DFT results

| Compound | System | Method | Remark | ¹⁷O quadrupolar coupling constant C_Q [MHz] | Electric field gradient asymmetry parameter |
|---|---|---|---|---|---|
| low-density amorphous structure of InGaZnO4 at 5.24 grams per cubic centimetre | O atom (bonded to 2 In, 1 Ga and 1 Zn; 3.83 Å from the defect) at an O vacancy (charge +2; the missing O was bonded to 1 In, 1 Ga and 1 Zn; nearest metals In at 2.6 Å, Zn at 2.9 Å and Zn at 3.4 Å) | DFT-r2SCAN | such values missed their lab check; a learned potential made the glass; includes a lasting rearrangement of the glass | 5.54 | 0.49 |